Crystal & Space group & System & Method & Isomer shift at Sn nuclei (CaSnO₃ or SnO₂ standard) [mm/s] & Quadrupole splitting (QS) at the Sn site [mm/s] & Electric field gradient V_zz at Sn [×10²¹ V/m²] & Quadrupole asymmetry parameter for tin \\
\hline
Pt5Sn & R32 & 119Sn Mössbauer spectrum & r2SCAN meta-GGA & 1.15 & -0.61 & 7.40 & 0.00 \\